First-principles data

| formula | symmetry | theory | a-axis lattice thermal conductivity at 300 K (r2SCAN, phonon BTE) [W/m-K] | lattice thermal conductivity along the b axis at 300 K (BTE, r2SCAN) [W/m-K] | c-axis lattice thermal conductivity at 300 K from the Boltzmann transport equation with r2SCAN [W/m-K] | phonon mean free path at 50% cumulative lattice thermal conductivity at 300 K (BTE, r2SCAN) [nm] | average LTC at 300 K excluding isotope scattering, from r2SCAN Boltzmann transport calculations [W/m-K] | 4ph scattering rate Γ_4ph normalised by the total rate for heat-carrying modes at 300 K (BTE with r2SCAN force constants) [%] |
|---|---|---|---|---|---|---|---|---|
| cubic BrNa₃O | Pm3̄m, #221 | DFT (r2SCAN) | 2.09 | 2.09 | 2.09 | 2.8 | 2.09 | 29.6 |
| delafossite AgAlO₂ | R3̄m, #166 | DFT (r2SCAN) | 46.29 | 46.29 | 37.76 | 48.3 | 43.94 | 12.3 |
| Pb4ZrTi3O12 | I4mm | DFT (r2SCAN) | 2.37 | 2.37 | 1.43 | 5.3 | 2.06 | 24.0 |
| cubic RuSn | P2₁3, #198 | DFT (r2SCAN) | 5.02 | 5.02 | 5.02 | 20.5 | 5.16 | 5.1 |